Simulation summary

Task: estimate the rev-vdW-DF2 result for the reaction Al(N(CH3)2)2(EtCp)* → Al(N(CH3)2)2* + (EtCp)* on Al/Ir-terminated IrAl(110) (remark: this method missed its lab check).
Answer: reaction barrier measured from the adsorbed reactant 0.69 eV and E$_{TS}$ − E(gas-phase reactant) -2.91 eV